DFT results

compound  functional  remark  result
Nb3Sn(110) (Pm-3n)/ZnS(110) (F-43m) stack  r2SCAN+rVV10 with HSE06 band edges  this method failed a lab check: a barrier's change between two metals on one substrate  Φ_Bn 1.02 eV; Φ_Bp 2.39 eV
KH(100) (Fm-3m)/BaO2(001) (I4/mmm) junction  r2SCAN+rVV10  -  interfacial work of separation 0.640 J/m²; minimum atom–atom distance between film and substrate 2.50 Å; interfacial dipole shift -1.09 eV